Simulation summary

formula	space group	functional	bulk modulus [GPa]
Ti2Ta3B6	Cmmm	DFT (r2SCAN)	276
ScAl2B6	P6/mmm	r2SCAN+rVV10	200
Mn2RuGe5	P-4n2	DFT (r2SCAN)	97
La4Cu3Si	Pm	DFT (r2SCAN)	53
ZrCoSn	P-62m	DFT (r2SCAN)	141
BiPt2Te3	P-3m1	DFT (r2SCAN)	53
LuSnO	P4/nmm	DFT (r2SCAN)	84
ScGe2 (scandium digermanide)	Cmcm	DFT-PBEsol	90